Computed values

| Formula | Symmetry | System | Functional | Result |
|---|---|---|---|---|
| Mg5Zn | P4/mmm | (110) surface, 8.9 Å film | r2SCAN-L | density of states within about 0.2 eV of the Fermi level 0.393 states/eV per atom |
| Al1 O3 Sn1(11-20) | No. 162 | slab thickness = 5.0 Å | DFT (PBEsol) | surface energy 0.9 J/m² |
| ScNi5Al4 | P4/mmm | Mn substituting for Ni (14-fold site), 1 in 20 | rev-vdW-DF2 | density of states within about 0.4 eV of the Fermi level 0.503 states/eV per atom |
| Zr2Fe3Si | P63/mmc | (10-10) surface, 8.5 Å film | DFT (r2SCAN) | work function 3.9 eV |